rev-vdW-DF2 predicts that orthorhombic LiO2Br (space group Cmcm) has a bulk modulus of 31 GPa.

r²SCAN+SOC predicts that orthorhombic Lu3CP (space group Cmcm) has a volume of 18.9 Å³ per atom.

DFT-PBEsol gives monoclinic CaNbVO6 (space group Cm) (under +3% shear between [010] and [100]) a theoretical band gap of 2.56 eV.

DFT-r2SCAN predicts that In3GaAs2Sb2 (space group Amm2) (-1% biaxial strain in the (010) plane) has an energy relative to the unstrained cell of 2.010 meV/atom and a mean in-plane stress, positive in tension of -1.048 GPa.